Task: estimate the r2SCAN with HSE06 band edges result for interstitial H in triclinic Ge<sub>7</sub>Si<sub>25</sub> in P1, #1.
Answer: ZPL of the conduction-band-to-defect transition (initial charge state 0) 0.80 eV and relaxation energy for electron capture in charge state 0 0.87 eV